Calculated properties

compound, space group, system, theory, result
Ba2ZnAuScO3, P4/nmm, -, DFT (r2SCAN), K0 76 GPa
Sc5Ge4, Pnma, (010) surface, DFT (r2SCAN), surface energy 1.2 J/m2
As2S9, R32, -, "r2SCAN+rVV10, without spin-orbit coupling, averaged at 300 K, over all directions", ⟨mh*⟩ 3.56 mₑ
Li2ScHfN3, P21/m, -, DFT (r2SCAN), shear modulus 133 GPa; Young's modulus 312 GPa
InGaSbAs, Pca21, -, hybrid DFT (HSE06), formation energy from the elements -0.3 eV atom⁻¹
Ta3Ge2C2, P63/mmc, (0001) surface, DFT (r2SCAN), surface energy 0.8 J/m2
MnTiO4, P21/c, -, hybrid DFT (HSE06), computed Eg 2.5 eV
lanthanum arsenate, I41/a, -, DFT (r2SCAN), K0 137 GPa